## tetragonal Au2CuAsSe4 (I-42m, No. 121)
r²SCAN results
remark: doubtful: the cell and its end members may not have kept one structure
Cu3AsSe4–Au3AsSe4 mixing energy (I-42m endmembers as reference): 16.16 meV atom⁻¹